TiTaN2 (I41/amd), H trapped at a vacancy of N, H next to 3 Ti and 3 Ta
functional: RPBE on rescaled r²SCAN geometries
remark: not checked against measurements; the real crystal is probably full of vacancies, unlike this ideal one
ZPE-uncorrected E_bind(H_i–vacancy) with attraction taken as positive: 2.41 eV
zero-point-corrected vacancy binding energy E_bind of interstitial H (ZPE from r2SCAN, positive when binding is favorable): 2.51 eV